{"formula": "hydroxylated monoclinic HfO₂ (1̄11) surface with 2.3 terminal OH/nm² and 2.3 bridging OH/nm²", "case": "etch step *Hf + *OH + HCl(g) → *Hf-Cl + H2O(g) (HCl turning OH into H2O), 1.31 nm² supercell", "xc": "rev-vdW-DF2//r2SCAN+rVV10", "remark": "not checked against measurements; a barrierless path may exist; a lower path may exist", "reaction barrier with respect to the adsorbed reactant [eV]": 0.05, "transition-state energy relative to the separated reactants [eV]": -0.46}
{"formula": "cubic silicon carbide", "sg": "F4̄3m", "case": "Sn on Si's site at the intrinsic stacking fault on (111), q = 0", "xc": "HSE06 on r2SCAN geometries (VASP)", "remark": "not checked against measurements", "E_seg at the site nearest the fault plane, negative for binding [eV]": -0.044}
{"formula": "B-doped wurtzite Ga₀.₇₅Sc₀.₂₅N with B on 2.08% of cation sites", "case": "fully relaxed, single Ga₃₅Sc₁₂BN₄₈ SQS", "xc": "r2SCAN+rVV10", "remark": "not checked against measurements", "electromechanical coupling factor kt² [%]": 7.2}
{"formula": "clean Ru(0001)", "case": "reaction HfCl4 → HfCl3* + Cl* at a full inhibitor layer of trimethoxy(propyl)silane (bound by Si(nPr)(OMe)3 → SiC6H15O3* + ½ H2; 1.9 per nm²), less one molecule per cell,, surface cell area 1.57 nm²", "xc": "r2SCAN+rVV10", "remark": "not checked against measurements", "transition-state energy relative to the separated reactants [eV]": -2.99, "energy barrier with respect to the adsorbed state [eV]": 0.31, "transition-state destabilization by the inhibitor (positive if raised), inhibited minus uninhibited surface at their respective best sites [eV]": -0.17, "reaction energy from the separated reactants to the adsorbed products [eV]": -3.05}
{"formula": "amorphous indium-gallium oxide (1:1 In:Ga)", "case": "In atom (bonded to 6 O; to 5 O without the defect; 2.72 Å from the defect) at interstitial H (charge +1; as a hydroxyl; nearest metals In at 2.7 Å, In at 2.7 Å, In at 2.7 Å, Ga at 3.0 Å and In at 3.3 Å)", "xc": "r2SCAN", "remark": "such values missed their lab check, which had only other elements; a learned potential made the glass; the sign means little, as η is near 1", "quadrupole coupling constant C_Q of ¹¹⁵In [MHz]": 171, "EFG asymmetry parameter η": 0.98}
{"formula": "free-standing (112) slab of tetragonal (P42/nmc) ZrO₂ with 8 cation layers", "case": "1 adsorbed HF per face per 37 Å² surface unit cell, indices based on a 3.6 × 3.6 × 5.2 Å unit cell", "xc": "r2SCAN on r2SCAN+rVV10 geometries", "remark": "not checked against measurements; it may have no barrier to the lower form; sensitive to the arrangement of H; only metastable", "magnitude of the vacuum-level offset between the two faces [eV]": 0.00}
{"formula": "clean Mo(110)", "case": "trimethylindium adsorbed, surface cell area 1.12 nm²", "xc": "r2SCAN+rVV10", "change in surface dipole moment per simulation cell upon adsorption (positive when its positive end faces outward) [e Å]": 0.66, "work function change upon adsorption [eV]": -1.08, "zero-point energy correction to the adsorption energy [eV]": -0.01, "molar entropy of adsorption (harmonic) at 250 °C and 1 bar [J/(mol K)]": -181}
{"formula": "the gas-phase reaction CHCCHCHCHO → CHCHCCH + HCO", "xc": "r2SCAN-D4//PBE0-D3(BJ)", "remark": "not checked against measurements", "ΔH_298K of reaction [kJ/mol]": 398.1}
{"formula": "amorphous SiO₂ with 1.4 free OH per nm²", "case": "reaction Si* + Hdmae(g) → Si(dmae)* + H* (on O) (dmae = 2-dimethylaminoethoxide) at a top Si atom (originally bonded to 4 O), 1.45 nm² supercell", "xc": "ωB97M-V//r2SCAN+rVV10", "remark": "not checked against measurements; one patch of a glass that a learned potential made; the site is in a strained three-membered ring; the surface is metastable, as it has a lower form", "reaction energy for uptake of the ligand [eV]": -3.11}
{"formula": "surface-bound atomic fluorine on tungsten (110)", "case": "1.8 F/nm², most stable site", "xc": "rev-vdW-DF2", "lowest of the three vibrational frequencies of F (host atoms fixed) [cm-1]": 58, "frequency ν of the second stiffest of the three localized F modes with the host held fixed [cm-1]": 176, "largest of the three fluorine vibration frequencies in the rigid-lattice approximation [cm-1]": 400}
{"formula": "non-crystalline TiO₂ with 4.1 surface OH groups per square nanometer", "case": "reaction O-[C5H13O2Si]* + MoCl5 → O-MoCl4* + [C5H13O2Si]Cl at a full inhibitor layer of trimethoxy(propyl)silane (bound by Si(nPr)(OMe)3 + H* → SiC5H13O2* + CH4O; 2.0 per nm²), 1.46 nm² supercell, gas pressure 10 Pa", "xc": "transition-state theory on optB88-vdW//r2SCAN+rVV10", "remark": "not checked against measurements; an unconfirmed saddle; one patch of a glass that a learned potential made; with estimated vibrations", "log10 of the rate constant from the adsorbed state in s⁻¹ at 400 °C": -0.2}
{"formula": "zinc-blende gallium phosphide", "case": "vanadium atom occupying a Ga lattice site", "xc": "r2SCAN", "QTAIM charge of the V atom with the defect in the 0 charge state [e]": 1.31, "QTAIM charge of the V atom with the defect in the -1 charge state [e]": 1.18}
{"formula": "decomposition of adsorbed MoF₄ to adsorbed MoF₃ and adsorbed F on the silicon-terminated (101̄1) face of hexagonal MoSi₂", "xc": "optB88-vdW//rev-vdW-DF2", "remark": "this method puts whole depositions too far uphill; the surface itself rearranges; a bond is so stretched that an adsorbate may be little more than its pieces", "reaction energy for separately adsorbed reactants and products [eV]": -1.29}
{"formula": "isolated neutral Cr–Hg atom pair", "case": "lowest state found, a positive value means Hg is the positive end of the dipole", "xc": "scalar-relativistic r2SCAN", "μ(R = 0.3 Å) [D]": 0.64, "μ(R = 0.35 Å) [D]": 0.46, "μ(R = 0.4 Å) [D]": -0.15, "μ(R = 0.45 Å) [D]": 0.27, "μ(R = 0.5 Å) [D]": 0.32, "μ(R = 0.6 Å) [D]": -3.27}
{"formula": "aq. reaction forming HfCl(OH)₃ plus Hf(OH)₄ from HCl plus Hf(OH)₃(OHf(OH)₃)", "case": "undissociated solutes at 1 mol L⁻¹ in pure water, no explicit solvent molecules", "xc": "DLPNO-CCSD(T)/CBS//B3LYP-D4 plus ωB97M-V/SMD solvation", "remark": "checked against only a few measurements", "ΔrG(25 °C) [kJ/mol]": -29.2}
{"formula": "the gas-phase dissociative ionization e⁻ + SnMe2(NMe2) → SnMe2 + NMe2⁺ + 2 e⁻", "xc": "r2SCAN-D4//ωB97X-D3(BJ)", "remark": "not checked against measurements; a ground state's spin is unsure; the ion is taken intact, though it has a lower isomer", "thermochemical threshold Eth(0 K) [eV]": 10.19}